Simulation summary

When the (1 0 0) surface plane of tetragonal calcium iron nickel silicide CaFeNiSi₂ (I4̄m2, no. 119) (slab thickness = 11.6 Å) is calculated with PBEsol, the vacuum work function is 4.06 eV. We ran EAM (force field) on trigonal intermetallic CoNi₃Cu₂ (P3̄m1, no. 164) and found that its bulk modulus is 156 GPa. We ran BEEF-vdW on a neutral La monovacancy in hexagonal intermetallic LaNi₄Au (P6̄m2, no. 187) (calculated in a cell of 36 atoms) and found that its spin polarization around the Fermi energy is -34.10 %, its total spin magnetic moment of the cell is 6.726 μ_B and its largest atomic spin magnetic moment is 0.379 μ_B. When I substituting for Se (site 4 of 7) in trigonal Hf₃Ta₂S₃Se₇ (P3m1, no. 156) (1 out of 21) is calculated with r2SCAN+SOC (remark: doubtful: it includes the strain energy of another functional's geometry), the energy of substitution is 0.79 eV. We ran HSE06 on a neutral Sc interstitial in tetragonal intermetallic ScAg₈ (I4/mmm, no. 139) (calculated in a cell of 27 atoms) and found that its DOS within ~0.4 eV of EF is 0.389 states/eV per atom. We ran r2SCAN+D3(BJ)-ATM+SOC on tetragonal intermetallic Nb₂Pt (I4/mcm, no. 140) and found that its DOS within ~0.2 eV of EF is 0.857 states/eV per atom. When S substituting for As (site 1 of 2) in Ga3NPAs (P3m1) (1 in 8) is calculated with r2SCAN, the lattice parameter along the a axis is 3.702 Å, the lattice constant c is 18.16 Å, the ⟨dNN⟩ (dopant site, 4-fold coordination) is 2.411 Å and the relative change in volume per atom is 0.238 %. We ran PET-OMat-S (machine-learned potential) on the (1 0 0) surface plane of tetragonal cadmium tin zinc telluride CdSnZn₂Te₄ (I4̄, no. 82) (slab thickness = 9.8 Å) and found that its E_surf is 0.24 J/m2.